| Compound | Symmetry | System | Theory | Remark | Result |
|---|---|---|---|---|---|
| aluminium nitride (AlN) | - | O substituting for N adjacent to a N-site vacancy, ground-state structure at each charge state q | HSE06 | the pair may not be bound; its two charges lie on unlike sites or axes; not checked against measurements | (2+/+) defect level above the top of the valence band 3.48 eV; pressure dependence of the (+2/+1) level above EV, d(ET − EV)/dP -2 meV/GPa; linear pressure coefficient of E_CBM − ε(+2/+1) 46 meV/GPa |
| low quartz (silicon dioxide) | - | Cu substituting for Si | HSE06 | less sure for a partly filled d or f shell; the host's gap may be too narrow; this method missed its lab check | (0/-) defect level above the top of the valence band 1.92 eV; (0/-) defect level below the bottom of the conduction band 5.90 eV; (-/2-) defect level above the top of the valence band 4.30 eV; (-/2-) defect level below the bottom of the conduction band 3.52 eV |
| As on Se's site in free-standing monolayer 2H-WSe2 | - | - | r2SCAN+rVV10 + spin-orbit coupling | depends on the cell's size; a carrier spreads over the cell; such values missed their lab check | (0/-) defect level above the top of the valence band 0.40 eV; (0/-) defect level below the bottom of the conduction band 1.01 eV; Fermi-level position of the 0/-1 charge-state transition, with the vacuum level as zero -4.69 eV |
| gallium(III) nitride (GaN) | - | Ga-site vacancy, net magnetization 0 μB (q = +1), 1 μB (q = 0), metastable geometry for q = 0 | HISS | the spin is unsure; may be a broken-symmetry spin state; this method missed its lab check | (+/0) defect level above the top of the valence band 1.28 eV; (+/0) defect level below the bottom of the conduction band 2.78 eV |
| hafnium dioxide (HfO₂) | No. 29 | C substituting for O adjacent to an O-site vacancy, ground-state structure at each charge state q | DD-r2SCAN | its two charges lie on unlike sites or axes; not checked against measurements | (0/2-) defect level above the top of the valence band 4.96 eV; pressure dependence of the (0/-2) level above EV, d(ET − EV)/dP 5 meV/GPa; linear pressure coefficient of E_CBM − ε(0/-2) 7 meV/GPa |
| O at the S site of monolayer SnS in its puckered, phosphorene-type phase (free-standing) | - | - | r2SCAN+rVV10 + spin-orbit coupling | the same atoms are lower as another defect; such values missed their lab check | (0/2-) defect level above the top of the valence band 2.01 eV; (0/2-) defect level below the bottom of the conduction band -0.22 eV; Fermi-level position of the 0/-2 charge-state transition, with the vacuum level as zero -2.96 eV |
| boron nitride (BN) | No. 216 | O substituting for N, total magnetic moment 1 μB for q = 0 and 0 μB for q = -1 | r2SCAN | one charge is never the lowest (negative U); this method missed its lab check | (0/-) defect level above the top of the valence band 4.87 eV; (0/-) defect level below the bottom of the conduction band 0.12 eV |
| sellaite (magnesium difluoride) | - | O substituting for F | G0W0 from r2SCAN + r2SCAN relaxation energies | the host's gap may be too narrow; not converged with the cell's size; not checked against measurements | (0/-) defect level above the top of the valence band 7.38 eV |
| 4H-carborundum | - | F substituting for C adjacent to P substituting for Si, ground-state structure at each charge state q | r2SCAN | not checked against measurements | (+/0) defect level above the top of the valence band 2.13 eV; pressure dependence of the (+1/0) level above EV, d(ET − EV)/dP 0 meV/GPa; linear pressure coefficient of E_CBM − ε(+1/0) 3 meV/GPa |
| zinc telluride (ZnTe) | - | Ge substituting for Zn | DD-RSH-CAM | a charge may not be stable; spin-orbit coupling matters here, and is left out | (0/2-) defect level above the top of the valence band 2.54 eV; (0/2-) defect level below the bottom of the conduction band 0.27 eV |
| monoclinic zirconium oxide | No. 14 | Ru substituting for Zr, total magnetic moment 3 μB for q = +1 and 2 μB for q = 0 | r2SCAN | this method missed its lab check | (+/0) defect level above the top of the valence band 1.49 eV; (+/0) defect level below the bottom of the conduction band 2.66 eV |
| β-trisilicon tetranitride | No. 176 | Pt substituting for Si, ground-state structure at each charge state q | DD-r2SCAN | not checked against measurements | (+/0) defect level above the top of the valence band 1.34 eV; pressure dependence of the (+1/0) level above EV, d(ET − EV)/dP 0 meV/GPa; linear pressure coefficient of E_CBM − ε(+1/0) 14 meV/GPa |
| Si2ON2 | Cmc21 | S on O's site | r2SCAN with HSE06 band edges + a polaron self-interaction correction | the host's gap may be too narrow; the carriers probably lie mostly on the host's atoms | (+/0) defect level above the top of the valence band 0.81 eV; (+/0) defect level below the bottom of the conduction band 5.80 eV |
| B-tantalum(V) oxide | - | Fe interstitial | r2SCAN with HSE06 band edges | a lower state may be missing; less sure for a partly filled d or f shell; the host's gap is unsure | (3+/2+) defect level above the top of the valence band 2.65 eV; (3+/2+) defect level below the bottom of the conduction band 2.09 eV; (2+/+) defect level above the top of the valence band 3.73 eV; (2+/+) defect level below the bottom of the conduction band 1.01 eV; (+/0) defect level above the top of the valence band 4.12 eV; (+/0) defect level below the bottom of the conduction band 0.62 eV |
| indium gallium zinc oxide (InGaZnO₄) | No. 10 | Rh substituting for Ga, cation-ordered cell, minimum-energy defect configuration for every charge state | DD-r2SCAN | not checked against measurements | (+/0) defect level above the top of the valence band 1.88 eV; pressure dependence of the (+1/0) level above EV, d(ET − EV)/dP -4 meV/GPa; linear pressure coefficient of E_CBM − ε(+1/0) 27 meV/GPa |
| elemental silicon (Si) | - | Y interstitial, total magnetic moment 0 μB for q = +3 and 1 μB for q = +2 | DD-r2SCAN | - | (3+/2+) defect level above the top of the valence band 0.21 eV; (3+/2+) defect level below the bottom of the conduction band 0.94 eV |